Relaxed structures from a DFT study of Lu on Hf's site next to Sc on Hf's site in HfO2 (P21/c)

They can include metastable forms and reference structures, such as a clean host or a free molecule. Learned potentials proposed many of the starting structures, and made any amorphous part.

A periodic cell (Hf46LuO96Sc), relaxed in HSE06:
144
Lattice="-4.2463 10.3485 -5.2284 4.2463 10.3485 5.2284 11.134 -5.1742 -5.2284" pbc="T T T"
Hf 7.81 7.55 -8.895
O 6.251 6.534 -7.894
O 6.666 3.805 -7.724
O 6.696 9.138 -7.716
O 8.542 1.669 -7.064
O 8.578 6.877 -7.054
O 3.359 6.921 -7.039
O 3.949 4.288 -6.883
Hf -0.034 8.003 -6.755
Hf 5.25 2.644 -6.73
Hf 5.138 7.949 -6.748
Hf 2.107 5.437 -6.405
Hf 7.403 0.164 -6.312
Sc 7.358 5.403 -6.319
Hf 2.217 10.557 -6.31
Hf 7.346 10.586 -6.315
O 9.07 -0.926 -5.997
O 9.042 4.251 -5.998
O -1.173 9.5 -6.033
O 3.929 9.472 -6.021
O 9.036 9.469 -5.988
O 10.965 -3.798 -5.369
O 0.635 6.513 -5.357
O 0.647 11.688 -5.351
O 5.822 1.26 -5.331
O 10.9 1.337 -5.345
O 5.703 6.497 -5.283
O 10.902 6.502 -5.337
O 5.755 11.662 -5.331
O 10.891 11.676 -5.334
O 6.009 3.793 -5.1
O 1.127 9.007 -5.111
O 6.259 9.019 -5.109
O 2.995 5.942 -4.561
O 8.113 0.887 -4.433
O 8.076 6.066 -4.424
O -2.142 11.238 -4.439
O 2.948 11.209 -4.421
O 8.136 11.366 -4.44
Hf 9.768 4.961 -4.16
Hf 4.652 10.101 -4.157
Hf 9.826 -0.218 -4.118
Hf -0.444 10.134 -4.136
Hf 9.806 10.129 -4.148
Lu 9.861 15.396 -4.119
Hf 4.746 5.048 -4.02
Hf 6.901 2.358 -3.69
Hf 12.031 2.384 -3.703
Hf 1.786 7.507 -3.725
Hf 6.922 7.549 -3.71
Hf 12.03 7.527 -3.701
Hf 1.758 12.72 -3.702
Hf 6.792 12.677 -3.674
Hf 12.038 12.75 -3.719
O 3.52 3.481 -3.488
O 8.616 -1.684 -3.388
O 8.57 3.486 -3.393
O -1.626 8.64 -3.414
O 3.499 8.586 -3.436
O 8.6 8.678 -3.394
O 3.464 13.798 -3.42
O -1.637 13.858 -3.39
O 8.298 14.143 -3.013
O 5.329 1.269 -2.739
O 10.451 1.282 -2.722
O 0.222 6.412 -2.744
O 5.348 6.44 -2.674
O 10.461 6.44 -2.729
O 0.202 11.592 -2.726
O 5.317 11.597 -2.733
O 10.451 11.585 -2.728
O 5.303 16.789 -2.734
O 5.781 -1.237 -2.497
O 0.689 3.905 -2.508
O 5.816 3.937 -2.467
O 10.903 3.916 -2.502
O 0.7 9.06 -2.509
O 5.786 9.094 -2.493
O 10.946 9.081 -2.498
O 0.687 14.264 -2.494
O 5.719 14.267 -2.506
O 12.803 1.656 -1.87
O 2.563 6.823 -1.887
O 12.825 6.814 -1.854
O 2.539 1.722 -1.848
O 7.64 1.703 -1.821
O 7.647 6.887 -1.813
O 2.51 12.04 -1.825
O 7.67 12.028 -1.83
O 2.511 17.242 -1.807
Hf -0.865 2.786 -1.532
Hf 4.236 2.802 -1.536
Hf 9.357 2.806 -1.532
Hf -0.905 7.984 -1.519
Hf 4.227 7.984 -1.516
Hf 9.368 7.962 -1.524
Hf -0.905 13.147 -1.519
Hf 4.19 13.144 -1.518
Hf 1.346 0.221 -1.093
Hf 1.332 5.385 -1.089
Hf 6.471 5.401 -1.05
Hf 11.594 5.382 -1.067
Hf 6.471 10.548 -1.076
Hf 1.319 10.551 -1.089
Hf 1.322 15.743 -1.084
O 3.052 4.291 -0.807
O 8.161 4.287 -0.785
O 3.036 9.449 -0.797
O 8.175 9.453 -0.778
O 3.042 14.643 -0.794
O 13.191 4.138 -0.697
O 4.887 6.524 -0.102
O 9.963 6.481 -0.126
O 4.902 11.685 -0.125
O 10.469 3.815 0.136
O 0.26 3.87 0.125
O 5.355 3.851 0.123
O 0.248 9.027 0.113
O 5.364 9.028 0.116
O 10.496 9.001 0.112
O 0.235 14.195 0.125
O 5.382 14.206 0.088
O 0.318 19.345 0.05
O 2.108 6.102 0.75
O 12.284 6.138 0.738
O 7.19 6.052 0.819
O 2.101 11.248 0.762
O 7.223 11.233 0.786
O 2.086 16.399 0.791
Hf 3.794 4.971 1.088
Hf 8.898 4.954 1.076
Hf 3.795 10.143 1.086
Hf 8.92 10.116 1.095
Hf 3.781 15.298 1.091
Hf 6 7.556 1.541
Hf 11.16 7.565 1.521
Hf 6.039 12.735 1.51
O 7.719 8.644 1.823
O 2.604 13.82 1.827
O 2.586 8.689 1.85
O 4.448 6.43 2.505
O 4.468 11.607 2.481
O 4.918 9.1 2.71
Hf 3.346 7.992 3.718

A periodic cell (Hf46LuO96Sc, charge -2), relaxed in HSE06:
144
Lattice="-4.2463 10.3485 -5.2284 4.2463 10.3485 5.2284 11.134 -5.1742 -5.2284" pbc="T T T"
Hf 7.781 7.55 -8.917
O 6.164 6.463 -8.009
O 6.638 3.851 -7.801
O 6.68 9.103 -7.725
O 8.53 1.707 -7.057
O 8.543 6.961 -7.075
O 3.389 6.883 -7.042
Hf -0.008 7.984 -6.76
Hf 5.125 7.961 -6.75
Hf 5.113 2.792 -6.741
Hf 7.337 0.23 -6.299
Lu 7.328 5.35 -6.313
Hf 2.213 5.388 -6.312
Hf 2.219 10.58 -6.331
Hf 7.338 10.568 -6.317
O 9.056 -0.891 -6.03
O 3.898 4.287 -6.031
O 9.157 4.275 -5.998
O -1.193 9.476 -6.028
O 3.93 9.461 -6.023
O 9.07 9.497 -6.029
O 10.901 -3.846 -5.359
O 5.726 1.269 -5.386
O 10.902 1.331 -5.343
O 0.631 6.505 -5.348
O 5.698 6.548 -5.286
O 10.913 6.522 -5.339
O 0.643 11.681 -5.333
O 5.769 11.676 -5.344
O 10.901 11.69 -5.345
O 6.161 3.786 -5.11
O 1.114 9.01 -5.114
O 6.264 9.032 -5.115
O 8.081 0.862 -4.446
O 2.938 6.034 -4.423
O 8.114 6.076 -4.351
O -2.169 11.223 -4.431
O 2.951 11.214 -4.42
O 8.089 11.239 -4.433
Hf 4.674 10.129 -4.151
Hf 9.771 -0.205 -4.144
Hf 4.693 4.942 -4.146
Hf 9.788 4.943 -4.132
Hf -0.453 10.13 -4.141
Hf 9.799 10.132 -4.135
Hf 9.797 15.301 -4.138
Sc 6.911 2.379 -3.689
Hf 12.031 2.375 -3.699
Hf 1.777 7.538 -3.706
Hf 6.897 7.532 -3.704
Hf 12.021 7.547 -3.697
Hf 1.77 12.715 -3.7
Hf 6.892 12.722 -3.705
Hf 12.016 12.726 -3.701
O 8.604 -1.708 -3.409
O 3.472 3.462 -3.412
O 8.636 3.467 -3.395
O -1.637 8.637 -3.416
O 3.49 8.632 -3.415
O 8.61 8.658 -3.4
O -1.624 13.833 -3.435
O 3.487 13.804 -3.418
O 8.57 13.833 -3.409
O 5.297 1.245 -2.706
O 10.464 1.259 -2.73
O 0.215 6.415 -2.737
O 5.323 6.439 -2.71
O 10.465 6.433 -2.715
O 0.203 11.601 -2.728
O 5.314 11.606 -2.733
O 10.456 11.589 -2.738
O 5.322 16.78 -2.731
O 5.813 -1.259 -2.5
O 0.677 3.912 -2.498
O 5.776 3.948 -2.481
O 10.956 3.917 -2.493
O 0.683 9.091 -2.502
O 5.797 9.102 -2.501
O 10.935 9.084 -2.494
O 0.688 14.272 -2.502
O 5.789 14.269 -2.499
O 2.511 1.718 -1.813
O 7.652 1.697 -1.788
O 12.783 1.712 -1.817
O 2.514 6.893 -1.811
O 7.628 6.905 -1.788
O 12.781 6.874 -1.819
O 2.513 12.061 -1.812
O 7.627 12.054 -1.821
O 2.517 17.241 -1.81
Hf -0.891 2.801 -1.523
Hf 4.254 2.798 -1.546
Hf 9.332 2.802 -1.549
Hf -0.883 7.974 -1.521
Hf 4.236 7.976 -1.532
Hf 9.355 7.98 -1.522
Hf 4.23 13.145 -1.531
Hf -0.905 13.154 -1.536
Hf 1.335 0.221 -1.089
Hf 1.339 5.382 -1.083
Hf 6.451 5.391 -1.093
Hf 11.581 5.387 -1.088
Hf 1.325 10.56 -1.078
Hf 6.463 10.56 -1.088
Hf 1.332 15.739 -1.085
O 3.058 4.306 -0.806
O 8.169 4.307 -0.795
O 13.302 4.293 -0.799
O 3.059 9.483 -0.805
O 8.164 9.464 -0.792
O 3.048 14.647 -0.806
O 4.889 6.511 -0.11
O 10.004 6.498 -0.114
O 4.888 11.677 -0.12
O 0.238 3.849 0.113
O 5.369 3.841 0.119
O 10.481 3.844 0.113
O 0.306 9.015 0.128
O 5.366 9.015 0.114
O 10.488 8.998 0.115
O 0.244 14.205 0.124
O 5.352 14.185 0.114
O 0.246 19.371 0.093
O 7.195 6.043 0.814
O 2.087 6.059 0.794
O 12.321 6.051 0.792
O 2.088 11.232 0.8
O 7.195 11.219 0.802
O 2.081 16.394 0.794
Hf 3.803 4.963 1.08
Hf 8.916 4.958 1.084
Hf 3.796 10.135 1.081
Hf 8.944 10.162 1.087
Hf 3.79 15.306 1.085
Hf 11.147 7.545 1.529
Hf 6.031 7.553 1.529
Hf 6.023 12.72 1.529
O 2.625 8.637 1.815
O 7.742 8.642 1.816
O 2.611 13.81 1.814
O 4.454 6.435 2.501
O 4.449 11.602 2.492
O 4.935 9.097 2.723
Hf 3.36 7.982 3.698

A periodic cell (Hf46LuO96Sc), relaxed in DD-r2SCAN (22% exact exchange):
144
Lattice="-4.2408 10.328 -5.2028 4.2408 10.328 5.2028 11.0645 -5.164 -5.2028" pbc="T T T"
Hf 7.741 7.539 -8.848
O 6.189 6.52 -7.849
O 6.615 3.801 -7.688
O 6.646 9.123 -7.68
O 8.466 1.687 -7.009
O 3.306 6.93 -6.982
O 8.498 6.886 -6.996
O 3.928 4.308 -6.87
Hf 5.2 2.644 -6.691
Hf 5.092 7.934 -6.71
Hf -0.052 7.986 -6.718
Hf 2.078 5.424 -6.369
Hf 7.343 0.166 -6.277
Sc 7.294 5.386 -6.284
Hf 2.185 10.535 -6.276
Hf 7.289 10.564 -6.28
O 9.02 -0.902 -5.983
O 8.994 4.264 -5.983
O -1.17 9.504 -6.02
O 3.906 9.478 -6.005
O 8.987 9.47 -5.97
O 10.889 -3.786 -5.336
O 5.769 1.266 -5.294
O 10.824 1.338 -5.311
O 0.61 6.502 -5.322
O 5.65 6.49 -5.252
O 10.825 6.493 -5.303
O 5.704 11.644 -5.296
O 0.621 11.669 -5.315
O 10.817 11.657 -5.299
O 5.977 3.795 -5.08
O 1.111 8.989 -5.088
O 6.219 9.003 -5.084
O 2.958 5.919 -4.523
O 8.045 0.87 -4.39
O 8.004 6.032 -4.375
O -2.159 11.198 -4.396
O 2.904 11.167 -4.376
O 8.075 11.335 -4.397
Hf 9.766 -0.212 -4.095
Hf 9.709 4.957 -4.135
Hf -0.453 10.119 -4.112
Hf 4.617 10.087 -4.131
Hf 9.748 10.114 -4.124
Lu 9.801 15.368 -4.093
Hf 4.712 5.041 -3.998
Hf 6.853 2.36 -3.669
Hf 11.959 2.384 -3.681
Hf 1.765 7.499 -3.705
Hf 6.874 7.54 -3.687
Hf 11.958 7.517 -3.68
Hf 1.735 12.7 -3.68
Hf 6.743 12.659 -3.651
Hf 11.967 12.729 -3.698
O 3.506 3.456 -3.486
O 8.575 -1.696 -3.385
O 8.534 3.46 -3.39
O -1.613 8.604 -3.414
O 3.487 8.551 -3.434
O 8.56 8.645 -3.39
O 3.454 13.75 -3.419
O -1.626 13.812 -3.388
O 8.259 14.102 -3.012
O 5.288 1.266 -2.716
O 10.385 1.279 -2.7
O 0.206 6.4 -2.722
O 5.308 6.427 -2.653
O 10.393 6.428 -2.707
O 0.185 11.569 -2.704
O 5.276 11.574 -2.71
O 10.383 11.563 -2.705
O 5.262 16.755 -2.712
O 5.751 -1.23 -2.486
O 0.684 3.902 -2.497
O 5.787 3.932 -2.457
O 10.849 3.912 -2.49
O 0.697 9.046 -2.499
O 5.757 9.08 -2.482
O 10.891 9.068 -2.488
O 0.682 14.24 -2.484
O 5.69 14.243 -2.493
O 2.531 6.83 -1.859
O 2.507 1.741 -1.818
O 7.582 1.723 -1.789
O 12.723 1.67 -1.844
O 12.743 6.82 -1.824
O 7.587 6.899 -1.779
O 2.475 12.041 -1.793
O 7.609 12.033 -1.792
O 2.477 17.231 -1.776
Hf -0.865 2.781 -1.52
Hf 4.213 2.795 -1.523
Hf 9.307 2.799 -1.519
Hf 9.318 7.947 -1.513
Hf -0.903 7.967 -1.509
Hf 4.204 7.967 -1.505
Hf -0.906 13.119 -1.508
Hf 4.166 13.118 -1.506
Hf 1.334 0.22 -1.085
Hf 1.32 5.373 -1.08
Hf 11.531 5.37 -1.057
Hf 1.306 10.529 -1.081
Hf 6.433 10.526 -1.066
Hf 1.31 15.71 -1.076
Hf 6.434 5.389 -1.042
O 3.049 4.304 -0.818
O 8.133 4.303 -0.796
O 3.033 9.453 -0.809
O 8.147 9.46 -0.79
O 3.04 14.639 -0.807
O 13.134 4.146 -0.704
O 4.856 6.515 -0.094
O 9.907 6.476 -0.116
O 4.869 11.666 -0.116
O 5.335 3.843 0.12
O 10.423 3.809 0.135
O 0.264 3.862 0.124
O 0.253 9.008 0.111
O 5.344 9.01 0.114
O 10.45 8.985 0.11
O 0.24 14.166 0.122
O 5.361 14.178 0.087
O 0.321 19.307 0.051
O 7.14 6.019 0.838
O 2.087 6.074 0.765
O 12.21 6.106 0.758
O 2.078 11.208 0.778
O 7.172 11.188 0.808
O 2.062 16.347 0.809
Hf 3.779 4.965 1.086
Hf 8.858 4.95 1.076
Hf 3.781 10.129 1.084
Hf 8.88 10.102 1.094
Hf 3.766 15.274 1.09
Hf 5.973 7.546 1.536
Hf 11.106 7.555 1.517
Hf 6.011 12.715 1.506
O 7.703 8.605 1.798
O 2.592 8.655 1.827
O 2.611 13.774 1.802
O 4.426 6.417 2.501
O 4.447 11.584 2.477
O 4.908 9.087 2.696
Hf 3.344 7.974 3.702

A periodic cell (Hf46LuO96Sc, charge -2), relaxed in DD-r2SCAN (22% exact exchange):
144
Lattice="-4.2408 10.328 -5.2028 4.2408 10.328 5.2028 11.0645 -5.164 -5.2028" pbc="T T T"
Hf 7.715 7.538 -8.872
O 6.104 6.447 -7.962
O 6.589 3.846 -7.765
O 6.63 9.088 -7.692
O 8.453 1.725 -7.002
O 3.336 6.891 -6.988
O 8.461 6.972 -7.016
Hf 5.07 2.784 -6.707
Hf 5.081 7.942 -6.716
Hf -0.027 7.964 -6.725
Hf 7.281 0.226 -6.266
Lu 7.272 5.338 -6.283
Hf 2.182 5.374 -6.28
Hf 7.282 10.544 -6.285
Hf 2.187 10.555 -6.298
O 9.009 -0.867 -6.019
O 3.876 4.3 -6.02
O 9.112 4.294 -5.991
O -1.191 9.479 -6.016
O 3.906 9.462 -6.01
O 9.024 9.501 -6.018
O 5.677 1.271 -5.351
O 10.826 -3.837 -5.326
O 10.826 1.33 -5.31
O 0.606 6.494 -5.315
O 5.649 6.538 -5.256
O 10.838 6.511 -5.306
O 0.617 11.66 -5.3
O 5.718 11.655 -5.312
O 10.825 11.668 -5.312
O 6.122 3.779 -5.088
O 1.1 8.991 -5.093
O 6.224 9.011 -5.094
O 8.013 0.838 -4.403
O 2.896 6.002 -4.383
O -2.187 11.178 -4.387
O 2.907 11.169 -4.377
O 8.021 11.194 -4.391
O 8.042 6.039 -4.308
Hf 9.713 -0.201 -4.122
Hf 4.66 4.935 -4.124
Hf 9.728 4.936 -4.112
Hf -0.461 10.113 -4.118
Hf 4.64 10.112 -4.128
Hf 9.741 10.115 -4.114
Hf 9.738 15.274 -4.116
Sc 6.861 2.377 -3.671
Hf 11.959 2.373 -3.679
Hf 1.756 7.526 -3.687
Hf 6.849 7.521 -3.685
Hf 11.949 7.535 -3.678
Hf 1.748 12.693 -3.681
Hf 6.845 12.7 -3.686
Hf 11.946 12.704 -3.682
O 8.566 -1.726 -3.411
O 3.459 3.435 -3.412
O 8.601 3.436 -3.398
O -1.623 8.597 -3.418
O 3.477 8.594 -3.415
O 8.572 8.618 -3.402
O -1.61 13.78 -3.437
O 3.475 13.755 -3.419
O 8.533 13.783 -3.411
O 5.255 1.239 -2.686
O 10.398 1.254 -2.709
O 0.199 6.401 -2.716
O 5.282 6.423 -2.691
O 10.398 6.418 -2.696
O 0.186 11.576 -2.707
O 5.273 11.58 -2.713
O 10.389 11.565 -2.718
O 5.281 16.744 -2.711
O 5.782 -1.255 -2.492
O 0.672 3.907 -2.489
O 5.747 3.941 -2.474
O 10.902 3.912 -2.485
O 0.679 9.075 -2.494
O 5.767 9.085 -2.493
O 10.88 9.069 -2.486
O 0.684 14.246 -2.494
O 5.76 14.242 -2.491
O 2.478 1.736 -1.783
O 7.591 1.717 -1.755
O 12.7 1.73 -1.787
O 2.481 6.899 -1.782
O 7.569 6.913 -1.759
O 12.698 6.882 -1.79
O 2.48 12.058 -1.784
O 7.569 12.051 -1.791
O 2.484 17.227 -1.781
Hf -0.89 2.793 -1.514
Hf 4.23 2.789 -1.536
Hf 9.283 2.793 -1.54
Hf -0.882 7.955 -1.512
Hf 4.211 7.956 -1.522
Hf 9.306 7.961 -1.514
Hf -0.904 13.124 -1.526
Hf 4.206 13.116 -1.521
Hf 1.323 0.217 -1.082
Hf 1.327 5.368 -1.076
Hf 6.415 5.376 -1.087
Hf 11.519 5.373 -1.081
Hf 1.313 10.536 -1.072
Hf 6.426 10.536 -1.082
Hf 1.32 15.705 -1.079
O 3.055 4.318 -0.819
O 8.143 4.322 -0.81
O 13.249 4.306 -0.812
O 3.055 9.485 -0.818
O 8.135 9.466 -0.806
O 3.045 14.639 -0.82
O 4.858 6.5 -0.104
O 9.949 6.487 -0.107
O 4.856 11.657 -0.112
O 0.243 3.838 0.109
O 5.349 3.831 0.114
O 10.435 3.834 0.109
O 0.31 8.993 0.123
O 5.345 8.994 0.109
O 10.442 8.979 0.11
O 0.248 14.174 0.119
O 5.333 14.155 0.11
O 0.251 19.33 0.089
O 2.064 6.024 0.811
O 7.147 6.009 0.83
O 12.249 6.017 0.808
O 2.065 11.188 0.816
O 7.147 11.175 0.818
O 2.057 16.34 0.81
Hf 3.788 4.956 1.077
Hf 8.876 4.951 1.081
Hf 3.782 10.118 1.078
Hf 8.903 10.144 1.084
Hf 3.776 15.278 1.082
Hf 6.003 7.54 1.522
Hf 11.094 7.533 1.522
Hf 5.995 12.698 1.522
O 2.631 8.598 1.789
O 7.722 8.603 1.79
O 2.618 13.761 1.787
O 4.432 6.419 2.495
O 4.427 11.577 2.487
O 4.924 9.081 2.706
Hf 3.355 7.962 3.682

A periodic cell (Hf46LuO96Sc), relaxed in r2SCAN:
144
Lattice="-4.2421 10.3633 -5.2226 4.2421 10.3633 5.2226 11.0983 -5.1817 -5.2226" pbc="T T T"
Hf 7.771 7.56 -8.884
O 6.211 6.542 -7.884
O 6.649 3.817 -7.717
O 6.677 9.155 -7.707
O 8.499 1.693 -7.033
O 8.528 6.911 -7.02
O 3.325 6.957 -7.004
O 3.961 4.337 -6.903
Hf 5.224 2.658 -6.718
Hf -0.04 8.018 -6.742
Hf 5.116 7.965 -6.734
Hf 2.093 5.446 -6.396
Hf 7.369 0.172 -6.303
Sc 7.32 5.409 -6.31
Hf 2.198 10.576 -6.301
Hf 7.313 10.606 -6.306
O 9.049 -0.904 -6.008
O 9.025 4.281 -6.009
O -1.165 9.537 -6.045
O 3.923 9.511 -6.031
O 9.016 9.504 -5.995
O 10.917 -3.801 -5.357
O 5.786 1.27 -5.316
O 10.854 1.343 -5.334
O 0.617 6.525 -5.346
O 5.668 6.511 -5.275
O 10.854 6.516 -5.324
O 0.627 11.709 -5.337
O 5.72 11.683 -5.32
O 10.846 11.698 -5.321
O 6 3.807 -5.098
O 1.125 9.018 -5.105
O 6.245 9.031 -5.102
O 2.974 5.939 -4.539
O 8.072 0.872 -4.404
O 8.032 6.053 -4.389
O -2.156 11.235 -4.41
O 2.919 11.205 -4.39
O 8.099 11.37 -4.409
Hf 9.797 -0.218 -4.109
Hf 9.74 4.969 -4.148
Hf -0.445 10.148 -4.126
Hf 4.635 10.116 -4.146
Hf 9.778 10.144 -4.137
Lu 9.836 15.416 -4.109
Hf 4.731 5.054 -4.012
Hf 6.873 2.362 -3.684
Hf 11.991 2.387 -3.697
Hf 1.774 7.518 -3.722
Hf 11.989 7.538 -3.696
Hf 6.894 7.56 -3.703
Hf 1.743 12.739 -3.695
Hf 6.76 12.695 -3.666
Hf 11.998 12.769 -3.713
O 3.517 3.469 -3.499
O 8.599 -1.702 -3.4
O 8.556 3.472 -3.406
O -1.613 8.633 -3.429
O 3.499 8.579 -3.45
O 8.584 8.674 -3.406
O 3.465 13.796 -3.434
O -1.626 13.859 -3.402
O 8.288 14.139 -3.048
O 5.3 1.27 -2.728
O 10.409 1.283 -2.713
O 0.207 6.421 -2.736
O 5.321 6.449 -2.665
O 10.418 6.45 -2.719
O 0.185 11.607 -2.716
O 5.286 11.611 -2.722
O 10.407 11.604 -2.717
O 5.274 16.811 -2.725
O 5.771 -1.234 -2.493
O 0.693 3.915 -2.504
O 5.808 3.946 -2.463
O 10.881 3.927 -2.497
O 0.706 9.078 -2.507
O 5.777 9.111 -2.489
O 10.923 9.101 -2.495
O 0.691 14.29 -2.49
O 5.71 14.291 -2.501
O 2.54 6.855 -1.863
O 2.516 1.748 -1.82
O 7.603 1.73 -1.794
O 12.755 1.68 -1.845
O 12.775 6.846 -1.827
O 7.61 6.923 -1.784
O 2.485 12.083 -1.796
O 7.628 12.077 -1.793
O 2.487 17.29 -1.78
Hf -0.862 2.795 -1.524
Hf 4.226 2.81 -1.527
Hf 9.333 2.814 -1.524
Hf -0.901 7.999 -1.513
Hf 4.217 8 -1.509
Hf 9.344 7.979 -1.516
Hf -0.905 13.17 -1.511
Hf 4.179 13.167 -1.51
Hf 1.337 0.226 -1.091
Hf 1.323 5.396 -1.086
Hf 11.559 5.395 -1.061
Hf 1.309 10.57 -1.086
Hf 6.447 10.567 -1.071
Hf 1.313 15.769 -1.081
Hf 6.449 5.412 -1.047
O 3.055 4.319 -0.822
O 8.152 4.317 -0.802
O 3.039 9.486 -0.815
O 8.165 9.493 -0.795
O 3.045 14.689 -0.812
O 13.168 4.166 -0.711
O 4.864 6.539 -0.096
O 9.927 6.498 -0.118
O 4.877 11.707 -0.118
O 10.45 3.82 0.136
O 0.267 3.873 0.127
O 5.351 3.856 0.124
O 0.258 9.038 0.114
O 5.359 9.04 0.117
O 10.477 9.015 0.113
O 0.243 14.214 0.126
O 5.377 14.226 0.089
O 0.326 19.373 0.054
O 7.157 6.039 0.843
O 2.09 6.092 0.773
O 12.242 6.126 0.766
O 2.082 11.244 0.786
O 7.187 11.224 0.816
O 2.067 16.403 0.815
Hf 3.788 4.977 1.092
Hf 8.878 4.961 1.081
Hf 8.9 10.132 1.1
Hf 3.789 10.159 1.09
Hf 3.774 15.321 1.095
Hf 5.983 7.567 1.541
Hf 11.128 7.576 1.522
Hf 6.022 12.754 1.51
O 7.716 8.633 1.802
O 2.595 8.682 1.831
O 2.613 13.82 1.806
O 4.428 6.438 2.509
O 4.449 11.623 2.485
O 4.919 9.118 2.709
Hf 3.347 8.006 3.719

A periodic cell (Hf46LuO96Sc, charge -2), relaxed in r2SCAN:
144
Lattice="-4.2421 10.3633 -5.2226 4.2421 10.3633 5.2226 11.0983 -5.1817 -5.2226" pbc="T T T"
Hf 7.746 7.558 -8.907
O 6.128 6.467 -7.993
O 6.622 3.861 -7.789
O 6.661 9.119 -7.719
O 8.486 1.731 -7.026
O 3.357 6.914 -7.013
O 8.494 6.992 -7.04
Hf 5.095 2.798 -6.731
Hf -0.014 7.996 -6.749
Hf 5.105 7.975 -6.74
Hf 7.307 0.232 -6.292
Hf 2.196 5.398 -6.306
Lu 7.295 5.362 -6.307
Hf 2.2 10.596 -6.323
Hf 7.307 10.585 -6.311
O 9.038 -0.87 -6.044
O 3.893 4.314 -6.045
O 9.135 4.308 -6.016
O -1.186 9.511 -6.041
O 3.923 9.495 -6.035
O 9.052 9.533 -6.043
O 5.697 1.278 -5.371
O 10.856 -3.849 -5.347
O 10.855 1.335 -5.332
O 0.612 6.517 -5.338
O 10.867 6.533 -5.329
O 5.667 6.56 -5.279
O 0.624 11.701 -5.322
O 5.736 11.695 -5.334
O 10.855 11.709 -5.334
O 6.149 3.795 -5.107
O 1.114 9.021 -5.11
O 6.25 9.041 -5.112
O 8.041 0.84 -4.418
O 2.912 6.023 -4.398
O -2.182 11.217 -4.403
O 2.923 11.208 -4.392
O 8.048 11.232 -4.405
O 8.068 6.059 -4.325
Hf 9.744 -0.208 -4.136
Hf 4.679 4.948 -4.138
Hf 9.757 4.948 -4.127
Hf -0.454 10.143 -4.132
Hf 4.659 10.142 -4.142
Hf 9.771 10.145 -4.128
Hf 9.769 15.322 -4.129
Sc 6.88 2.379 -3.689
Hf 11.99 2.376 -3.695
Hf 1.764 7.546 -3.702
Hf 6.869 7.542 -3.701
Hf 11.981 7.556 -3.693
Hf 1.756 12.732 -3.697
Hf 6.866 12.738 -3.702
Hf 11.977 12.743 -3.697
O -1.611 13.827 -3.451
O 8.59 -1.733 -3.426
O 3.471 3.447 -3.428
O 8.624 3.447 -3.413
O -1.623 8.626 -3.433
O 3.488 8.624 -3.43
O 8.596 8.647 -3.418
O 3.486 13.802 -3.434
O 8.558 13.83 -3.426
O 5.268 1.243 -2.698
O 10.423 1.258 -2.722
O 0.201 6.422 -2.729
O 5.295 6.445 -2.704
O 10.423 6.44 -2.709
O 0.188 11.615 -2.72
O 5.287 11.619 -2.726
O 10.414 11.604 -2.73
O 5.294 16.801 -2.724
O 5.804 -1.258 -2.5
O 0.681 3.921 -2.496
O 10.934 3.926 -2.493
O 5.768 3.955 -2.481
O 0.688 9.107 -2.501
O 5.788 9.117 -2.5
O 10.912 9.101 -2.493
O 0.692 14.295 -2.501
O 5.781 14.292 -2.498
O 2.489 1.742 -1.788
O 7.613 1.722 -1.761
O 12.733 1.736 -1.792
O 2.492 6.922 -1.787
O 7.592 6.936 -1.765
O 12.732 6.905 -1.794
O 2.491 12.099 -1.788
O 7.592 12.093 -1.796
O 2.495 17.286 -1.786
Hf -0.888 2.807 -1.518
Hf 4.244 2.804 -1.54
Hf 9.308 2.807 -1.544
Hf -0.88 7.988 -1.516
Hf 4.225 7.989 -1.526
Hf 9.331 7.993 -1.518
Hf -0.903 13.174 -1.53
Hf 4.22 13.166 -1.525
Hf 1.327 0.223 -1.088
Hf 1.33 5.391 -1.082
Hf 6.429 5.4 -1.093
Hf 11.546 5.396 -1.088
Hf 1.316 10.577 -1.078
Hf 6.441 10.577 -1.088
Hf 1.323 15.763 -1.084
O 3.061 4.332 -0.824
O 8.16 4.336 -0.815
O 13.279 4.321 -0.817
O 3.061 9.517 -0.823
O 8.154 9.499 -0.812
O 3.051 14.689 -0.825
O 4.865 6.523 -0.106
O 9.968 6.51 -0.11
O 4.864 11.697 -0.115
O 5.364 3.843 0.117
O 10.462 3.846 0.11
O 0.248 3.85 0.112
O 0.312 9.023 0.125
O 5.36 9.025 0.112
O 10.469 9.009 0.112
O 0.252 14.222 0.122
O 5.348 14.203 0.112
O 0.255 19.396 0.093
O 2.069 6.045 0.816
O 7.164 6.03 0.835
O 12.277 6.037 0.813
O 2.07 11.226 0.821
O 7.164 11.214 0.823
O 2.062 16.396 0.816
Hf 3.797 4.968 1.083
Hf 8.897 4.963 1.087
Hf 3.79 10.148 1.084
Hf 8.924 10.174 1.09
Hf 3.785 15.326 1.088
Hf 6.013 7.561 1.526
Hf 11.116 7.553 1.526
Hf 6.005 12.737 1.526
O 2.632 8.628 1.794
O 7.735 8.633 1.795
O 2.619 13.808 1.792
O 4.435 6.441 2.503
O 4.43 11.615 2.495
O 4.934 9.113 2.718
Hf 3.358 7.995 3.698
